Calculated properties

With HSE, we obtain for LaTiBiO₆ (P312, #149) a mean atomic volume of 14.2 Å³/atom.
Calculations on HfNbC₂ (R3m, #160) with HSE yield a Debye temperature (elastic) of 510.9 K.